rutile SnO2 (space group P42/mnm, no. 136), pair made of substitutional Ga on the Sn site and substitutional Nb on the Sn site (Ga_{Sn}–Nb_{Sn}), most stable geometry for each charge state by HSEsol (remark: the supercell may bias an open shell's anisotropy; not checked against measurements) → biaxial strain coefficient of the formation energy ((001) plane, tensile strain positive) in charge state +1, Fermi energy at the valence-band maximum 61 meV/%, strain sensitivity of the charged-state formation energy at the VBM, q = +1, uniaxial tensile stress along [100], signed per unit tensile strain 12 meV/%
IrCp(CO)2 adsorbed on Ir(111) precovered with 5.6 CO per nm², 1.61 nm² cell by rev-vdW-DF2 (remark: this method missed its lab check on clean surfaces; an adsorbate's ring lies on the surface, and has nearly left its metal) → adsorption energy (negative values indicate binding) -2.50 eV, ΔE_ads relative to the clean surface (positive = weaker adsorption) 1.06 eV
hydrolysis of the Ge-H bond of GeH2(GeH3)-H (a cluster model of germanium) by water assisted by NH3 in aqueous solution, direct reaction in 1 M etchant without forming an adduct, 3 extra explicit solvent waters by ωB97M-V/SMD//B3LYP-D4 (remark: this method missed its lab check; ωB97M-V's barriers for Ge and SiGe are far above those from measured etch rates) → largest free energy barrier at 25 °C measured from the reactants or any preceding minimum 149.9 kJ/mol, log10 k (Eyring, per bond, k in s⁻¹, 25 °C, 1 M etchant) -13.5, log k2 (Eyring, per bond, k2 in M⁻¹ s⁻¹, 25 °C, infinite dilution) -13.5
interstitial Y in amorphous Ru50Zr50, relaxed from the largest voids, site-averaged by RPBE on r²SCAN geometries (remark: the same calculation in r2SCAN missed its lab check; a learned potential made the glass; single hops understate the barrier to diffusion) → activation energy of the lowest-barrier elementary jump 1.48 eV
clean Ge(001)-(2×1) surface, reaction SiHCl3(g) → SiCl3* + H* (dissociative adsorption; SiCl3 goes to the Sn atom and H to the Ge atom) at the two atoms of one dimer (bare Ge and bare Sn), 2.56 nm² supercell by RPBE//r²SCAN+rVV10 (remark: r2SCAN+rVV10 missed its lab check on barriers) → activation barrier from the adsorbed state 0.78 eV, ΔE‡ measured from the infinitely separated reactants 1.05 eV, reverse barrier 1.46 eV, overall activation energy, largest rise from any state to a later one 1.05 eV
InAlP2 (P-4m2) with Cd on 6.25% of the In sites (6.8×10²⁰ cm⁻³), ordered alloy, periodic array of neutral dopants, at the undoped r2SCAN lattice, no spin-orbit coupling by TASK on r²SCAN geometries (remark: the same calculation in HSE06 missed its lab check; the band edge that is followed isn't the host's outermost in this method) → theoretical hole-induced band gap change in the pristine host (jellium model, equal carrier density) 0.032 eV
the first transition state in the aqueous cleavage of the Si-N bond of Si(NH2)(OH)2-N(SiH3)2 (a cluster model of silicon nitride) by H2PO4⁻, 3 further explicit waters, etchant at 1 mol/L, associative path; at this point: Si-O forms by B3LYP-D4/C-PCM → Si–N distance to the leaving group 1.713 Å, imaginary frequency magnitude 107 cm⁻¹, Si-O distance (forming bond) 2.529 Å, angle between the forming bond and the leaving-group bond 88 deg
Rh2Si (space group Pnma, no. 62), structure type Co2Si, lattice parameters b < a < c, [010] tensile test under uniaxial stress conditions by DFT-r2SCAN (remark: past the first instability in r2SCAN) → deformation energy ΔE at 20% strain in tension 220.6 meV per atom
AsH3 on clean GaAs(110), molecular adsorption, coverage 0.74 nm⁻² by ωB97M-V//r²SCAN+rVV10 (remark: the same calculation in r2SCAN+rVV10 missed its lab check) → E_ads (negative for stable adsorption) -0.67 eV
gaseous GaH(OtBu), name: (tert-butoxo)hydridogallium by binary-encounter-Bethe (BEB) theory on G0W0 levels//ωB97X-D3(BJ) (remark: not checked against measurements) → electron-impact ionization rate constant (Maxwellian EEDF, Te = 2 eV) 5e-16 m³/s, electron-impact ionization rate constant (Maxwellian EEDF, Te = 3 eV) 3.6e-15 m³/s, electron-impact ionization rate constant (Maxwellian EEDF, Te = 5 eV) 2.3e-14 m³/s, electron-impact ionization rate constant (Maxwellian EEDF, Te = 10 eV) 1.2e-13 m³/s
interstitial O near the interface of amorphous Al2O3 on amorphous In3GaZn2O8, 5.0 Å into the amorphous Al2O3 from interface 2, bonded to 2 Al + 1 O at charge 0, bonded to 3 Al at charge -2 by DFT-HSE06 (remark: one site in one model; a metastable level; its depth differs with its charge; this method missed its lab check; includes rebonding) → ΔQ (0/-1) 9.9 amu^½ Å
CrF3(s) (space group R-3c), etch reaction CrF3(s) + Hhfac(g) → CrF2(hfac)(g) + HF(g) by r²SCAN+rVV10 → overall reaction energy per removed atom 3.11 eV
a Ge dangling bond (backed by two Si and one Ge) near the interface of SiO2 on relaxed Si0.5Ge0.5(001), 0.9 Å into the Si0.5Ge0.5 from interface 1, total charge +1, reaction: Ge-H → bare Ge + H in a nearby bond by DFT-r2SCAN (remark: one path at one site in one model; the products have a lower arrangement; only H's modes are counted, with one too many at the saddle; the same calculation in HSE06 missed its lab check) → ZPE correction to the forward barrier (H) -0.037 eV, zero-point energy correction to the forward activation energy, with deuterium -0.026 eV, zero-point correction to the reverse barrier with hydrogen -0.038 eV, ΔZPE‡_rev (D) -0.027 eV, reaction-energy shift from zero-point motion for ¹H 0.000 eV, zero-point vibrational energy (ZPVE) correction to the energy of reaction, deuterium case 0.000 eV
amorphous ternary oxide containing gallium and zinc in a mole ratio of 1 to 5, Zn atom (bonded to 4 O; 3.75 Å from the defect) at interstitial H (charge +1; as a hydroxyl; nearest metals Zn at 2.3 Å, Zn at 2.3 Å, Zn at 2.4 Å, Zn at 2.6 Å and Zn at 2.9 Å) by HSE06 on r²SCAN geometries (remark: such values missed their lab check; a learned potential made the glass) → electric quadrupole interaction constant C_Q(⁶⁷Zn) -27.0 MHz
pristine Cu(111), surface Cu atom (bonded to 9 Cu, and to S of the adsorbate; 0.1 Å above the adsorbate-free surface's top heavy atom; one of 2 alike) beside intact adsorbed Me2S2, areal coverage of 1.14 per square nanometer by PBEsol ΔSCF on r²SCAN+rVV10 geometries (remark: its lab check passed, but had no case like this; at best metastable, as a reacted form is lower) → Cu 2p3/2 BE (vs. EF, one-point calibration to experiment) 932.86 eV, Cu 2p3/2 binding energy shift relative to the substrate peak 0.05 eV
fluorinated monoclinic HfO2(-111) with a surface F density of 18.3 × 10¹⁴ cm⁻², surface F atom (bonded to Hf; 0.5 Å below the adsorbate-free surface's top heavy atom) beside intact adsorbed EtCOOH, areal coverage of 0.76 per square nanometer by r²SCAN+rVV10 (remark: the surface is metastable, as it has a lower form; a bond of the surface opens) → d_F-Hf 1.91 Å